Simulation summary

formula	space group	system	theory	remark	result
hexagonal AlCu	P-6m2	+1% strain applied along the [1-100] axis	PBE	-	density of states within about 0.2 eV of the Fermi energy 0.243 states/eV per atom; mean Fermi velocity ⟨vF⟩ 8.475 10⁵ m/s; elastic strain energy 0.404 meV atom⁻¹; uniaxial stress σ (positive in tension) 0.945 GPa
rock salt SnAs	-	-	LDA	-	density of states within about 0.2 eV of the Fermi energy 0.327 states/eV per atom; mean Fermi velocity ⟨vF⟩ 14.58 10⁵ m/s
hexagonal Be2TaVC2	P-6m2	+1.5% biaxial (10-10) strain at constant perpendicular cell length	PBE	-	density of states within about 0.2 eV of the Fermi energy 0.524 states/eV per atom; elastic strain energy 6.752 meV atom⁻¹; half-trace of the in-plane stress tensor (compression negative) 7.980 GPa
L12 TaIr3	-	+0.75% (001) biaxial strain	r2SCAN	-	density of states within about 0.2 eV of the Fermi energy 0.318 states/eV per atom; mean Fermi velocity ⟨vF⟩ 6.547 10⁵ m/s; elastic strain energy 3.115 meV atom⁻¹; half-trace of the in-plane stress tensor (compression negative) 4.449 GPa
orthorhombic In2PbP2	Cmcm	+1.6% strain applied along the [100] axis	PBEsol	doubtful: the k-mesh, or the interpolation on it, may be too coarse	density of states within about 0.2 eV of the Fermi energy 0.316 states/eV per atom
Mo4Ag	Fmmm	+3% uniaxial strain along [010], other dimensions held	PBE	-	density of states within about 0.2 eV of the Fermi energy 0.691 states/eV per atom; elastic strain energy 12.52 meV atom⁻¹; uniaxial stress σ (positive in tension) 8.411 GPa
trigonal TaNb2N3	P-3m1	under 10 GPa	rSCAN	-	density of states within about 0.2 eV of the Fermi energy 0.418 states/eV per atom
tetragonal Pb2NbZrO6	P4/mmm	-4.5% biaxial (001) strain at constant perpendicular cell length	PBE	-	density of states within about 0.2 eV of the Fermi energy 0.323 states/eV per atom; elastic strain energy 84.41 meV atom⁻¹; half-trace of the in-plane stress tensor (compression negative) -23.72 GPa
hexagonal NbWS4	P-6m2	applied [1-100]–[11-20] shear of +3.38%	GFN1-xTB (tight binding)	-	density of states within about 0.2 eV of the Fermi energy 0.733 states/eV per atom; elastic strain energy 3.320 meV atom⁻¹; σ_shear 1.920 GPa
orthorhombic WAl	Cmmm	-	PBE	-	density of states within about 0.2 eV of the Fermi energy 0.487 states/eV per atom; mean Fermi velocity ⟨vF⟩ 6.821 10⁵ m/s
PbGa	I-4m2	-	PBE	doubtful	density of states within about 0.2 eV of the Fermi energy 0.602 states/eV per atom
ZrPtSi2	Pmn21	-	r2SCAN	-	density of states within about 0.2 eV of the Fermi energy 0.251 states/eV per atom
cubic Ga4Sb3P	P-43m	+1% (001) biaxial strain	PBE	-	density of states within about 0.2 eV of the Fermi energy 0.022 states/eV per atom; elastic strain energy 1.366 meV atom⁻¹; half-trace of the in-plane stress tensor (compression negative) 0.846 GPa
tetragonal Co4HfZrSi4	P4/mmm	-	r²SCAN+rVV10	-	density of states within about 0.2 eV of the Fermi energy 0.447 states/eV per atom
cubic PdIn3	Pm-3m	constrained to the PdCd3 lattice	PBE	doubtful	density of states within about 0.2 eV of the Fermi energy 0.306 states/eV per atom
trigonal LaScAlN3	P3m1	constrained to the YScAlN3 lattice	r2SCAN	-	density of states within about 0.2 eV of the Fermi energy 0.023 states/eV per atom